At the ωB97M-V//ωB97X-D3(BJ) level, the gas-phase dissociation GaMe3(NHMe2)⁺ → GaMe3⁺ + HNMe2 (remark: not checked against measurements) shows a dissociation energy at 0 K of 1.74 eV.
At the HSE06 on r²SCAN geometries level, the recoil ejection of GeH from the surface of H-terminated Ge(110) (one H per surface Ge atom) (outward momentum normal to the surface imparted to the entire GeH moiety, attached via 3 Ge–Ge bonds with its Ge lying 1.26 Å beneath the topmost atom, 1.36 nm² simulation cell, 0 K) (remark: the same calculation in r2SCAN missed its lab check on differences between elements' cohesive energies) shows a frozen-atom removal energy (to take neutral GeH far away with every atom frozen) of 6.17 eV.
According to ωB97M-V//ωB97X-D3(BJ), the gas-phase dissociation NiOF → NiO + F (remark: not checked against measurements; the double hybrid and the other functionals disagree) has a bond dissociation energy at 0 K of 4.51 eV.
At the r²SCAN+rVV10 level, the reaction Si-O + H2O → Si-OH + H-O of one molecule with one Si-O bond in porous organosilicate glass (SiCOH) with two methyl groups to three Si (modelled as Si27C18O45H54) (at one 1.61 Å bond picked for a low transition state, with the attacked Si bonded to 4 O, and the leaving O to 2 Si at an angle of 148° to the bond, with the molecule beside it, before it reacts) (remark: the glass is a bond-switching model) shows a distance from the attacked Si to the leaving O of 1.61 Å, a distance from the attacked Si to the molecule's O of 3.29 Å, a distance from the molecule's O to the transferred H of 0.97 Å and a distance from the leaving O to the transferred H of 3.10 Å.
According to LAK on r²SCAN geometries, a Zn atom (neighbours O at 1.97, 2.03, 2.07 and 2.19 Å; H at 1.86 Å; nearest metal Zn at 2.96 Å; 1.79 Å from the defect) at an O vacancy holding one H (charge +1; as H on metal; the missing O was bonded to 2 In and 2 Zn; nearest metals Zn at 1.8 Å, In at 2.2 Å, Zn at 2.6 Å, In at 3.1 Å and Ga at 3.1 Å) in a-InGaZnO (In:Ga:Zn = 3:1:1) (remark: such values missed their lab check; a learned potential made the glass) has a quadrupole coupling C_Q of ⁶⁷Zn of 16.9 MHz and a field-gradient asymmetry η of 0.70.
At the harmonic transition-state theory on optB88-vdW//rev-vdW-DF2 level, the H-transfer step from adsorbed CH3OH to the Ru(10-15) surface, CH3OH* → CH2OH* + H* (remark: the same calculation in rev-vdW-DF2 missed its lab check on barriers) shows a log10 of the forward rate constant in s⁻¹ (200 °C) of 7.8, a log10 of the forward rate constant in s⁻¹ (300 °C) of 8.5, a log10 of the forward rate constant in s⁻¹ (400 °C) of 9.0, a log10 of the backward rate constant in s⁻¹ (300 °C, per site at unit coverages) of 4.9 and a log10 of the reaction probability per collision from the gas (300 °C) of 0.0.
According to HSE06-D3(BJ)//r²SCAN+rVV10 with a ωB97M-V cluster correction, the etch step (*Si)2Si(OH)2 + H2O(g) + NH3(g) → (*Si)Si(OH)3 + *SiH + NH3(g) (H2O breaking the Si-Si back bond, with NH3 as the proton's relay; once the site has reacted with 1 H2O) on Si(100)-(2×1), with one H on each dimer atom (1.18 nm² cell) (remark: r2SCAN+rVV10 missed its lab check on barriers; a higher saddle may lie on the way; the saddle covers only part of the step) has an activation barrier (from the adsorbed state) of 1.07 eV, a transition-state energy (relative to the separated reactants) of 0.10 eV and a reverse barrier (from the adsorbed products) of 1.47 eV.
According to ωB97M-V//ωB97X-D3(BJ), the gas-phase fragmentation of precursor ion SnF2(NH2)⁺ to product ion SnF2⁺ and neutral NH2 (remark: not checked against measurements; a structure keeps a stray imaginary mode) has a dissociation energy at 0 K of 3.30 eV.
According to r²SCAN on r²SCAN+rVV10 geometries, the reaction Si-Si + HF → Si-F + H-Si of one molecule with one Si-Si bond in a-Si:H with 10 at.% H (H12Si108 model) (at one 2.43 Å bond picked for a low product, with the attacked Si bonded to 4 Si, and the leaving Si to 4 Si at angles of 62°, 91° and 119° to the bond) (remark: barely checked against measurements; a learned potential made the glass; other bonds change too; some cells of the glass have a lower form; probably about 0.2 eV too low, to judge by coupled cluster on molecules; the highest of 2 saddles) has a transition-state energy (relative to the free gas and the empty glass) of 0.37 eV.
According to HSE06 (relaxed in HSE06), interstitial F in amorphous InGaZnO4 of low density (4.75 g/cm³) (at a site where it rests at charge -1 as a fluoride ion, with F bonded to Zn at 1.94 Å, Zn at 2.05 Å, Fermi level at the conduction band minimum, against ½F2) (remark: a learned potential made the glass; not checked against measurements; one site in one model) has a formation energy (charge -1) of -3.14 eV.
According to r²SCAN, hexagonal La7Pd3 [P63mc] (r²SCAN geometry) has a mean Fermi velocity of 2.10 ×10⁵ m/s.
According to B2GP-PLYP-D3(BJ)//ωB97X-D3(BJ), gaseous Mo(CO)3(CNMe) (name: tricarbonyl(methyl isocyanide)molybdenum) (remark: not checked against measurements) has an adiabatic ionization energy of 7.41 eV, a vertical electron affinity of 0.91 eV, an adiabatic electron affinity of 1.21 eV and an anion vertical detachment energy of 1.79 eV.
According to ωB97M-V/C-PCM//B3LYP-D4, Si-Si bond cleavage in SiH(SiH3)2-SiH3 (a cluster model of silicon) by H2F3⁻ in aqueous solution (3 additional explicit water molecules, 1 M etchant, associative mechanism) (remark: this method missed its lab check) has a Gibbs energy of the reactant complex relative to the separated reactants (25 °C) of 35.4 kJ/mol, a Gibbs energy of the first transition state relative to the separated reactants (Si-F forms and 3 H transfers, 25 °C) of 90.6 kJ/mol, a Gibbs energy of the intermediate relative to the separated reactants (adduct, 25 °C) of 76.3 kJ/mol, a Gibbs energy of the second transition state relative to the separated reactants (Si-Si breaks and 2 H transfers, 25 °C) of 122.0 kJ/mol and a Gibbs energy of the product complex relative to the separated reactants (25 °C) of -39.5 kJ/mol.
At the r²SCAN+rVV10//rev-vdW-DF2 level, the transfer of one oxygen atom from adsorbed RhO(acac) to the Rh(211) surface to leave adsorbed Rh(acac) (acac: acetylacetonate) (remark: this method puts whole depositions too far uphill; the slab's lower magnetic state isn't used) shows a reaction energy (each species adsorbed separately) of 0.02 eV.
At the r²SCAN+rVV10 level, polar orthorhombic (Pca21) HfO2 with Fe on 12.5% of the cation sites and compensating vacancies on 3.12% of the O sites (stress-free, one quasi-random Hf28Fe4O62 cell, lowest unconstrained path found for polarization reversal in 32 formula units) (remark: not checked against measurements; the saddle is unconfirmed) shows a switching barrier of 68.2 meV per formula unit.
At the rev-vdW-DF2//r²SCAN+rVV10 level, the reaction O-Hf(NMe2)3* + H2O → O-Hf(NMe2)2(OH)* + HNMe2 (co-reactant's ligand exchange; following O-H* + Hf(NMe2)4 → O-Hf(NMe2)3* + HNMe2; the grafted Hf is bonded to two O of the surface) on hydroxylated monoclinic ZrO2(-111) with 4.5 bridging OH/nm² (surface cell area 1.33 nm²) (remark: not checked against measurements) shows an adsorption energy before reaction (negative if bound) of -1.11 eV, a reaction energy (from the separated reactants to the separated products) of -0.67 eV, a reaction energy (from the separated reactants to the separated products, at the best site found) of -0.81 eV, a reaction energy (from the separated reactants to the adsorbed products, before desorption) of -0.81 eV and a desorption energy of the gaseous product of 0.13 eV.
At the RPBE-D3//r²SCAN+rVV10 level, H2S on the clean bixbyite In2O3(111) surface (coverage 0.56 per nm², reacted: split into SH (on In) and H (on O), 1 S-H bond opened) (remark: not checked against measurements; other products may be lower) shows a reactive adsorption energy from the gas (negative if exothermic) of -1.94 eV.
At the r²SCAN-D4//ωB97X-D3(BJ) level, electron-impact dissociative attachment of CF3CH2OH gas forming CF2CH2OH and F⁻ (parent molecule: 2,2,2-trifluoroethanol) (remark: not checked against measurements) shows a thermochemical threshold energy at 0 K of 1.98 eV.
At the r²SCAN+rVV10 level, wurtzite AlN with Zr on 6.25% of the cation sites and compensating vacancies on 2.08% of the cation sites ((0001) film at -2% biaxial strain, one quasi-random Al44Zr3N48 cell) (remark: not checked against measurements) shows a longitudinal sound speed along c at open circuit of 10.51 km/s.
At the CCSD(T)//ωB97X-D3(BJ) level, gaseous Mo(MeCp) (name: (methylcyclopentadienyl)molybdenum) shows a vertical ionization energy of 6.04 eV and an adiabatic ionization energy of 5.58 eV.
At the HSE06 level, wurtzite ZnO with Li on 16.7% of the cation sites and Y on 16.7% of the cation sites (stress-free, one quasi-random Zn32Li8Y8O48 cell) (remark: not checked against measurements) shows a lattice constant a of 3.356 Å and a lattice constant c of 5.095 Å.
According to HSE06, N_O-H complex near the a-HfO2/a-InGaZn4O7 interface (distance from interface 1 into the amorphous InGaZn4O7: 0.5 Å) (remark: one site in one model; the passivant doesn't stay bonded at the defect; its depth differs with its charge; this method missed its lab check) has an isotropic N-14 hyperfine coupling of the atom with the most spin (charge state +3) of 37.0 MHz.
At the r²SCAN+rVV10 on rescaled rev-vdW-DF2 geometries level, N in place of one Ni atom 1.7 Å below the Ni/Si-terminated NiSi(111) surface (axes b < a < c, N relaxes off the site) (remark: the same calculation in rev-vdW-DF2 missed its lab check on pure metals) shows a substitution energy (N taken from gaseous NH3 minus 3/2 H2, Ni returned to ferromagnetic solid Ni) of 1.35 eV and a segregation energy (from the like site 4.0 Å deep, negative if this site is favored) of -1.11 eV.
According to PBE0-D3(BJ)//ωB97X-D3(BJ), the gas-phase dissociative electron attachment e⁻ + SiCl(NMe2)2 → SiCl(NMe2) + NMe2⁻ (remark: not checked against measurements) has a thermochemical threshold energy at 0 K of 1.58 eV.